Simulation summary

DFT-r2SCAN gives Hf in hcp Ru at the symmetric tilt grain boundary with boundary plane (11-22) and rotation axis [1-100] (Γ = 1/0.95 atoms/nm²) (remark: not checked against measurements; the host has moments that may be an artifact) a free-surface segregation energy from a substitutional site in bulk Ru (negative if bound) (solute at its most stable site on either fracture surface) of -1.11 eV.